Simulation summary

When Ge (Fd-3m) with V on 3.12% of the Ge sites (1.4×10²¹ cm⁻³) (periodic array of neutral dopants, at the undoped r2SCAN lattice, no spin-orbit coupling, conduction band edge taken at L) is calculated with HSE06 on r2SCAN geometries (remark: not checked against measurements), the relative band velocity at EF (doped/undoped, with the dopant-array band-folding correction) is 0.79, the Bloch character of the unfolded band at the Fermi energy is 72 %, the V-projected weight of the band at EF is 11 % and the projected weight of the undoped band on the atom to be replaced, at the Fermi surface is 3.1 %.
When Zn2SnO4 (P4122) with Ti on 6.25% of the Zn sites (1.5×10²¹ cm⁻³) (periodic array of neutral dopants, site beside 6 O, at the undoped r2SCAN lattice, site symmetry 2, no spin-orbit coupling) is calculated with DFT (r2SCAN) (remark: not checked against measurements), the relative band velocity at EF (doped/undoped, with the dopant-array band-folding correction) is 0.94, the Bloch character of the unfolded band at the Fermi energy is 94 %, the Ti-projected weight of the band at EF is 5.0 % and the projected weight of the undoped band on the atom to be replaced, at the Fermi surface is 1.1 %.
When GaP (F-43m) at a substitutional Te doping level of 3.9×10²⁰ cm⁻³ (P-site dopant fraction x = 1.56%) (periodic charge-neutral doping, pristine r2SCAN lattice constants, SOC not included) is calculated with LAK on r2SCAN geometries (remark: not checked against measurements), the relative band velocity at EF (doped/undoped, with the dopant-array band-folding correction) is 1, the Bloch character of the unfolded band at the Fermi energy is 94 %, the Te-projected weight of the band at EF is 1.8 % and the projected weight of the undoped band on the atom to be replaced, at the Fermi surface is 0.6 %.
When Zn2SnO4 (P4122) with Ti on 6.25% of the Sn sites (7.7×10²⁰ cm⁻³) (periodic array of neutral dopants, at the undoped r2SCAN lattice, no spin-orbit coupling) is calculated with TASK on r2SCAN geometries (remark: not checked against measurements), the zone-folding-corrected conduction-band group velocity relative to the undoped band's, at the Fermi level that one electron per dopant would give is 0.84, the spectral weight retained by the unfolded CB at the energy that one electron per dopant would fill it to is 66 %, the titanium admixture in the conduction band at the level reached if each dopant gave one electron is 25 % and the CB weight on replaced host atom (undoped, at EF for n = N_dopant) is 1.5 %.
We ran TASK on r2SCAN geometries on AlN:O (P6₃mc) with [O] = 6.7×10²⁰ cm⁻³ (1.39% of N sites) (periodic charge-neutral doping, pristine r2SCAN lattice constants, SOC not included) (remark: not checked against measurements) and found that its relative band velocity at EF (doped/undoped, with the dopant-array band-folding correction) is 0.78, its Bloch character of the unfolded band at the Fermi energy is 72 %, its O-projected weight of the band at EF is 5.1 % and its projected weight of the undoped band on the atom to be replaced, at the Fermi surface is 0.8 %.
When Sc-doped GaN (P63mc, 6.25% of Ga sites substituted, 2.7×10²¹ cm⁻³) (periodic charge-neutral doping, pristine r2SCAN lattice constants, SOC not included) is calculated with HSE06 on r2SCAN geometries (remark: not checked against measurements), the zone-folding-corrected conduction-band group velocity relative to the undoped band's, at the Fermi level that one electron per dopant would give is 0.97, the spectral weight retained by the unfolded CB at the energy that one electron per dopant would fill it to is 90 %, the scandium admixture in the conduction band at the level reached if each dopant gave one electron is 3.6 % and the CB weight on replaced host atom (undoped, at EF for n = N_dopant) is 2.1 %.
When InAs (F-43m) at a substitutional Y doping level of 5.6×10²⁰ cm⁻³ (In-site dopant fraction x = 3.12%) (periodic dopant array, charge state q = 0, cell fixed to the undoped r2SCAN+rVV10 lattice, no SOC) is calculated with DFT (r2SCAN) (remark: not checked against measurements), the zone-folding-corrected conduction-band group velocity relative to the undoped band's, at the Fermi level that one electron per dopant would give is 0.95, the spectral weight retained by the unfolded CB at the energy that one electron per dopant would fill it to is 89 %, the yttrium admixture in the conduction band at the level reached if each dopant gave one electron is 1.6 % and the CB weight on replaced host atom (undoped, at EF for n = N_dopant) is 2.0 %.
When Se-doped 3C-SiC (F-43m) with 6.25% of the C sites substituted (3.0×10²¹ cm⁻³) (periodic charge-neutral doping, pristine r2SCAN lattice constants, SOC not included) is calculated with DFT (r2SCAN) (remark: not checked against measurements), the relative band velocity at EF (doped/undoped, with the dopant-array band-folding correction) is 1.02, the Bloch character of the unfolded band at the Fermi energy is 76 %, the Se-projected weight of the band at EF is 5.1 % and the projected weight of the undoped band on the atom to be replaced, at the Fermi surface is 1.3 %.
When Ta_Mg-doped MgZnO2 (Pmc21) at 6.25% site fraction, 1.3×10²¹ Ta/cm³ (ordered alloy, periodic array of neutral dopants, at the undoped r2SCAN lattice, site symmetry 1, no spin-orbit coupling) is calculated with DFT (r2SCAN) (remark: not checked against measurements; another form is close in energy, and other methods may prefer it), the relative band velocity at EF (doped/undoped, with the dopant-array band-folding correction) is 0.78, the Bloch character of the unfolded band at the Fermi energy is 75 %, the Ta-projected weight of the band at EF is 16 % and the projected weight of the undoped band on the atom to be replaced, at the Fermi surface is 0.6 %.
We ran HSE06 on r2SCAN geometries on Zn2SnO4 (P4122), with 12.5% of Sn replaced by W (1.5 × 10^21 cm^-3) (periodic charge-neutral doping, pristine r2SCAN lattice constants, SOC not included) (remark: not checked against measurements) and found that its zone-folding-corrected conduction-band group velocity relative to the undoped band's, at the Fermi level that one electron per dopant would give is 0.94, its spectral weight retained by the unfolded CB at the energy that one electron per dopant would fill it to is 90 %, its tungsten admixture in the conduction band at the level reached if each dopant gave one electron is 3.6 % and its CB weight on replaced host atom (undoped, at EF for n = N_dopant) is 3.0 %.
We ran DFT (r2SCAN) on InAs (F-43m) at a substitutional Tl doping level of 2.8×10²⁰ cm⁻³ (In-site dopant fraction x = 1.56%) (periodic dopant array, charge state q = 0, cell fixed to the undoped r2SCAN+rVV10 lattice, no SOC) (remark: not checked against measurements) and found that its zone-folding-corrected conduction-band group velocity relative to the undoped band's, at the Fermi level that one electron per dopant would give is 0.99, its spectral weight retained by the unfolded CB at the energy that one electron per dopant would fill it to is 98 %, its thallium admixture in the conduction band at the level reached if each dopant gave one electron is 3.9 % and its CB weight on replaced host atom (undoped, at EF for n = N_dopant) is 1.0 %.
When InGaZnO4 (R3m) with Re on 11.1% of the In sites (1.4×10²¹ cm⁻³) (crystal with Ga and Zn in separate layers, periodic array of neutral dopants, at the undoped r2SCAN lattice, no spin-orbit coupling) is calculated with HSE06 on r2SCAN geometries (remark: not checked against measurements), the relative band velocity at EF (doped/undoped, with the dopant-array band-folding correction) is 0.95, the Bloch character of the unfolded band at the Fermi energy is 92 %, the Re-projected weight of the band at EF is 5.5 % and the projected weight of the undoped band on the atom to be replaced, at the Fermi surface is 2.9 %.